Simulation summary

r2SCAN+U gives the cesium magnesium uranium bromide CsMgUBr6 [P-31c] an electron effective mass m_n* (density of states) of 6.8 m₀, an effective density of states in the conduction band at 300 K of 4.5e+20 cm⁻³, a ΔE to next CB (same spin) of 0.00 eV, an energy separation to the opposite-spin conduction band minimum of 0.23 eV, a m*_DOS,h of 35 m₀ and a VB effective density of states at 300 K of 5.2e+21 cm⁻³.
r2SCAN+rVV10 gives Ce2H2IBr3 [P3m1] an electron effective mass m_n* (density of states) of 29 m₀, an effective density of states in the conduction band at 300 K of 3.9e+21 cm⁻³, a ΔE to next CB (same spin) of 0.00 eV, a m*_DOS,h of 22 m₀, a VB effective density of states at 300 K of 2.7e+21 cm⁻³ and a separation of the two highest valence bands in the VBM spin channel of 0.00 eV.
r2SCAN+rVV10 predicts that BaS2 (barium disulfide) [Immm] has an electron effective mass m_n* (density of states) of 1.8 m₀, an effective density of states in the conduction band at 300 K of 6.1e+19 cm⁻³, an energy separation to the next conduction band of 2.14 eV, an effective mass (holes) of 0.72 m₀, a m*_DOS,h of 1.4 m₀ and a VB effective density of states at 300 K of 4e+19 cm⁻³.
r2SCAN gives Tl3Ga9O2S13 [P-6] an electron effective mass m_n* (density of states) of 2.9 m₀, an effective density of states in the conduction band at 300 K of 1.2e+20 cm⁻³, an energy separation to the next conduction band of 0.32 eV, an effective mass (holes) of 2.8 m₀, a m*_DOS,h of 4.3 m₀ and a VB effective density of states at 300 K of 2.3e+20 cm⁻³.